First-principles data

MgY₄ScOs₂ (R3̄m, no. 166) by PBE -> density 7.454 g/cm3, mean nearest-neighbor separation 3.049 angstrom, unit cell dimension a 5.012 angstrom, c-axis lattice parameter 24.74 angstrom, average nearest-neighbor distance at the 14-coordinate Os site 3.282 angstrom
NaTlSb₂S₄ (C2/m, no. 12) by PBEsol -> density 5.218 g/cm3, mean nearest-neighbor separation 2.698 angstrom, unit cell dimension a 13.88 angstrom, lattice constant b 3.961 angstrom, c-axis lattice parameter 7.051 angstrom, lattice angle β of the conventional cell 100.5 °
Pd₂Fe₃ (I4/mmm, no. 139) by PBE -> density 9.431 g/cm3, mean nearest-neighbor separation 2.527 angstrom, unit cell dimension a 2.878 angstrom, c-axis lattice parameter 16.17 angstrom, average nearest-neighbor distance at the 12-coordinate Fe site 2.636 angstrom
TiV₂TaO₈ (Pm, no. 6) by PBE -> density 5.811 g/cm3, mean nearest-neighbor separation 1.935 angstrom, unit cell dimension a 4.676 angstrom, lattice constant b 2.986 angstrom, c-axis lattice parameter 9.388 angstrom, lattice angle β of the conventional cell 91.00 °
CsKSnCl₆ (F4̄3m, no. 216), -1.6% uniaxial strain parallel to [001] by PBE -> density 2.889 g/cm3, mean nearest-neighbor separation 2.748 angstrom, smallest first-neighbour distance of tin 2.470 angstrom, longest Sn bond length in the first coordination shell 2.479 angstrom, mean transverse normal strain 0.546 %
KSnP (P6₃mc, no. 186) by r2SCAN -> density 3.532 g/cm3, mean nearest-neighbor separation 2.831 angstrom, unit cell dimension a 4.005 angstrom, c-axis lattice parameter 12.78 angstrom, average nearest-neighbor distance at the 3-coordinate P site 2.635 angstrom
HfNb₄N₅ (Immm, no. 71) by PBEsol -> density 9.637 g/cm3, mean nearest-neighbor separation 2.180 angstrom, unit cell dimension a 3.097 angstrom, lattice constant b 4.361 angstrom, c-axis lattice parameter 15.83 angstrom, average nearest-neighbor distance at the 6-coordinate Hf site 2.174 angstrom
InAlBi2 (Amm2) by r2SCAN -> density 8.191 g/cm3, mean nearest-neighbor separation 3.018 angstrom, unit cell dimension a 5.489 angstrom, lattice constant b 6.050 angstrom, c-axis lattice parameter 6.835 angstrom, average nearest-neighbor distance at the 5-coordinate Bi site 3.049 angstrom